Calculated properties

Q: What does r2SCAN meta-GGA give for the (001) facet of tetragonal MoGe2 (slab: large)?
A: The ΔE_H* (r2SCAN) is -0.03 eV, the ΔE_S* (r2SCAN) is -1.07 eV and the r2SCAN adsorption energy of H relative to that of S is 1.04 eV.